{"compound": "beta-Ga₂O₃", "space_group": "C2/m", "system": "nitrogen–vacancy complex (N_{O}–Va_{Ga}), on the Ga site with 4 O neighbours at a mean 1.84 Å and the O site with 3 Ga neighbours at a mean 1.87 Å, net spin 0 μB at charge -2 and 1 μB at charge -3", "method": "DFT-r2SCAN", "remark": "one charge is never the lowest (negative U); a lower electronic state was found; the pair isn't bound at some charges; one vibration describes it poorly; the host also self-traps holes; such barriers missed their lab check, and real ones can be far lower", "classical activation energy for hole capture at charge -3, from the CC diagram [eV]": 0.12}
{"compound": "monoclinic HfO2", "space_group": "P21/c", "system": "vacancy of Hf next to a vacancy of O, on the O site with 3 Hf neighbours at a mean 2.08 Å, net spin 0 μB at charge 0 and 1 μB at charge -1, in a metastable form at charge 0", "method": "DFT-r2SCAN", "remark": "one charge is never the lowest (negative U); the carrier changes its orbital on the way; one vibration describes it poorly; from an extrapolated curve; such barriers missed their lab check, and real ones can be far lower", "electron capture barrier Eb (classical, CCD, initial charge state q = 0) [eV]": 0.05, "Marcus-theory energy barrier to electron capture, initial charge 0 [eV]": 0.00}